First-principles data

r2SCAN run on Ga5AlSb6 in Pm, #6, neutral antisite Ga on the Sb sublattice (site 2 of 6), 24-atom cell, chemical potentials of the pure elements finished: formation energy = 1.4 eV
AM05 run on RuSeTe in P213, neutral Ru-on-Te antisite, 24-atom cell, from the pure elements (remark: doubtful: it includes the strain energy of another functional's geometry) finished: formation energy = 3.9 eV
mBEEF run on Sc2WBiO8 in Cmmm, #65, neutral Sc vacancy, 24-atom cell, chemical potentials of the pure elements (remark: doubtful: it includes the strain energy of another functional's geometry) finished: formation energy = 12.9 eV
PBEsol run on Zr6GaAl in P-6m2, neutral Al-on-Ga antisite, 48-atom cell, from the pure elements finished: formation energy = 0.2 eV
r2SCAN run on CsHF in C2/m, neutral Cs vacancy, 24-atom cell, from the pure elements finished: formation energy = 4.8 eV
PBEsol run on Sc4Os7Ge6 in Im-3m, neutral Sc vacancy, 34-atom cell, from the pure elements finished: formation energy = 4.4 eV
r2SCAN run on GaAl3PAs3 in P3m1, neutral Cu interstitial, 32-atom cell, from the pure elements finished: formation energy = 2.1 eV
rVV10 run on ordered GeS0.375Se0.5Te0.125 in Pm, #6, neutral antisite Se on the S sublattice (site 3 of 3), 32-atom cell, chemical potentials of the pure elements finished: formation energy = 0.3 eV